SmIr3B2 (space group P6/mmm) by r²SCAN => mean Bader basin volume (Sm) 15.8 Å³, mean Bader basin volume (Ir) 17.1 Å³, mean Bader basin volume (B) 7.1 Å³
Cu$_{2}$Ti$_{3}$O (space group P4$_{1}$32, no. 213) by r²SCAN => mean Bader basin volume (Ti) 10.8 Å³, mean Bader basin volume (Cu) 16.6 Å³, mean Bader basin volume (O) 9.7 Å³
BaSr3Mg2 (space group P4/mmm) by r²SCAN => mean Bader basin volume (Ba) 55.8 Å³, mean Bader basin volume (Sr) 34.8 Å³, mean Bader basin volume (Mg) 55.1 Å³
PdTeI$_{2}$ (space group P$\bar{1}$, no. 2) by r2SCAN+rVV10 => mean Bader basin volume (Pd) 18.8 Å³, mean Bader basin volume (Te) 26.9 Å³, mean Bader basin volume (I) 39.7 Å³
In$_{2}$Pd$_{9}$Mn (space group P4/mmm, no. 123) by r²SCAN => mean Bader basin volume (Mn) 10.9 Å³, mean Bader basin volume (Pd) 16.3 Å³, mean Bader basin volume (In) 14.5 Å³
Cr$_{8}$FeZn$_{3}$Se$_{16}$ (space group R3m, no. 160) by r²SCAN => mean Bader basin volume (Zn) 15.0 Å³, mean Bader basin volume (Fe) 14.8 Å³, mean Bader basin volume (Cr) 10.7 Å³, mean Bader basin volume (Se) 27.4 Å³
NaAg5F8 (space group C2) by r²SCAN => mean Bader basin volume (Na) 7.9 Å³, mean Bader basin volume (Ag) 16.0 Å³, mean Bader basin volume (F) 12.2 Å³
Ti6CBr12 (space group P-1) by r2SCAN+U+rVV10 => mean Bader basin volume (Ti) 10.5 Å³, mean Bader basin volume (C) 15.5 Å³, mean Bader basin volume (Br) 32.0 Å³
SnBa$_{2}$CsS$_{4}$Cl (space group I4/mcm, no. 140) by r2SCAN+rVV10 => mean Bader basin volume (Cs) 35.6 Å³, mean Bader basin volume (Ba) 26.2 Å³, mean Bader basin volume (Sn) 18.2 Å³, mean Bader basin volume (S) 33.1 Å³, mean Bader basin volume (Cl) 30.8 Å³
Al$_{17}$W$_{4}$ (space group C2/c, no. 15) by r²SCAN => mean Bader basin volume (W) 34.0 Å³, mean Bader basin volume (Al) 10.7 Å³
Pt$_{8}$Co$_{2}$Fe (space group C2/m, no. 12) by r²SCAN => mean Bader basin volume (Fe) 9.5 Å³, mean Bader basin volume (Co) 9.9 Å³, mean Bader basin volume (Pt) 16.2 Å³
Ca2SnSbN (space group P4/mmm) by r²SCAN => mean Bader basin volume (Ca) 13.7 Å³, mean Bader basin volume (Sn) 26.0 Å³, mean Bader basin volume (Sb) 42.4 Å³, mean Bader basin volume (N) 16.2 Å³